| Crystal | Space group | Case | Theory | Surface energy per unit area [J m⁻²] |
|---|---|---|---|---|
| Mg2Cu3SbO6(11-20) surface | R-3c, #167 | - | r²SCAN | 1.1 |
| cadmoindite (In2CdS4) | - | (310) face | r2SCAN+rVV10 | 0.7 |
| Sr3GeBr2(021) surface | C2/m, #12 | - | r²SCAN | 0.4 |
| Co6FeMn(100) surface | P4/mmm, #123 | - | r²SCAN | 2.3 |
| Rh2CaSi(010) surface | Pnma, #62 | - | r²SCAN | 1.3 |
| GaY2(210) surface | Pnma, #62 | - | r2SCAN+rVV10 | 1.2 |
| Cd2Na(11-22) surface | P6/mmm, #191 | - | r2SCAN+rVV10 | 0.6 |
| Ag2SrSiS4(100) surface | I222, #23 | - | r²SCAN | 0.4 |
| ZnCa2N2(110) surface | I4/mmm, #139 | - | r²SCAN | 0.7 |
| Bi2SrLi2(110) surface | P4/nmm, #129 | - | r²SCAN | 0.6 |
| Mg2SrN2(10-11) surface | P-3m1, #164 | - | r²SCAN | 0.8 |
| AgZn2InTe4 | I-42m | (101) surface | r²SCAN | 0.4 |